First-principles data

At the r2SCAN level, LaYIr2Al intermetallic (Imm2) shows a lightness (L*) of 72, a CIELAB red-green coordinate a* of 6, a CIELAB b* of 0.00 and a C* of 6. At the r2SCAN level, La3Ni3Sb4 (lanthanum nickel antimonide) (I-43d) shows a lightness (L*) of 71, a CIELAB red-green coordinate a* of 1, a CIELAB b* of -3 and a C* of 4. At the r2SCAN level, Sc3IrGa3 (C2/m) shows a lightness (L*) of 76, a CIELAB red-green coordinate a* of 0.00, a CIELAB b* of 5 and a C* of 5. At the r2SCAN level, AuP3 (gold phosphide) (Pmmn) shows a lightness (L*) of 70, a CIELAB red-green coordinate a* of -1, a CIELAB b* of -4 and a C* of 4. At the r2SCAN level, Ti2ZnGa3 intermetallic (Cmmm) shows a lightness (L*) of 75, a CIELAB red-green coordinate a* of 1, a CIELAB b* of -1 and a C* of 1. At the r2SCAN level, CoSi4 (cobalt silicide) (P3_121) shows a lightness (L*) of 79, a CIELAB red-green coordinate a* of 0.00, a CIELAB b* of -2 and a C* of 2. At the r2SCAN level, PtCu8Au2 (Immm) shows a lightness (L*) of 83, a CIELAB red-green coordinate a* of 1, a CIELAB b* of 6 and a C* of 6. At the r2SCAN+rVV10 level, InGeTe (R-3m) shows a lightness (L*) of 68, a CIELAB red-green coordinate a* of 0.00, a CIELAB b* of -5 and a C* of 5. At the r2SCAN level, ordered BaMgGe0.5Si0.5 (P4mm) shows a lightness (L*) of 76, a CIELAB red-green coordinate a* of -2, a CIELAB b* of 3 and a C* of 3. At the r2SCAN level, VAu3 intermetallic (P4/mmm) shows a lightness (L*) of 81, a CIELAB red-green coordinate a* of 0.00, a CIELAB b* of 2 and a C* of 2. At the r2SCAN level, Ta2Pd9Te (P4/mmm) shows a lightness (L*) of 81, a CIELAB red-green coordinate a* of -3, a CIELAB b* of 2 and a C* of 4. According to r2SCAN, Ca3Pd2Pt7 intermetallic (R-3m) has a lightness (L*) of 84, a CIELAB red-green coordinate a* of -2, a CIELAB b* of 7 and a C* of 7. At the r2SCAN level, Y2Pd3AuSi4 (yttrium palladium gold silicide) (P-4m2) shows a lightness (L*) of 75, a CIELAB red-green coordinate a* of 1, a CIELAB b* of 6 and a C* of 6. At the r2SCAN level, HfZr2As2 (hafnium zirconium arsenide) (P4/mbm) shows a lightness (L*) of 74, a CIELAB red-green coordinate a* of 1, a CIELAB b* of 3 and a C* of 3. According to r2SCAN, Ag5Se2F (Cm) has a lightness (L*) of 64, a CIELAB red-green coordinate a* of 1, a CIELAB b* of 3 and a C* of 3. According to r2SCAN, TlAgO2 (thallium silver oxide) (R-3m) has a lightness (L*) of 54, a CIELAB red-green coordinate a* of 0.00, a CIELAB b* of 1 and a C* of 1. According to r2SCAN, Ti3NbAl3 intermetallic (P6_3/m) has a lightness (L*) of 78, a CIELAB red-green coordinate a* of 3, a CIELAB b* of -2 and a C* of 4. At the r2SCAN+rVV10 level, SnAsSe4 (C2/m) shows a lightness (L*) of 64, a CIELAB red-green coordinate a* of -1, a CIELAB b* of -5 and a C* of 6. At the r2SCAN level, Zr5Si2As2 (Cmce) shows a lightness (L*) of 72, a CIELAB red-green coordinate a* of 2, a CIELAB b* of 2 and a C* of 3. At the r2SCAN+rVV10 level, Ba2AgAuSb2 (barium silver gold antimonide) (P-6m2) shows a lightness (L*) of 77, a CIELAB red-green coordinate a* of -3, a CIELAB b* of 10 and a C* of 10. According to r2SCAN, Ti4CSb2P (P-3m1) has a lightness (L*) of 73, a CIELAB red-green coordinate a* of 7, a CIELAB b* of 0.00 and a C* of 7. At the r2SCAN level, Ca5Pt2Sn5 (C2/m) shows a lightness (L*) of 71, a CIELAB red-green coordinate a* of -1, a CIELAB b* of -8 and a C* of 8. According to r2SCAN, Cu4AuAl intermetallic (C2/m) has a lightness (L*) of 85, a CIELAB red-green coordinate a* of 9, a CIELAB b* of 17 and a C* of 20. At the r2SCAN level, Zr3Al2O (zirconium aluminum oxide) (P4_132) shows a lightness (L*) of 77, a CIELAB red-green coordinate a* of 0.00, a CIELAB b* of 1 and a C* of 1.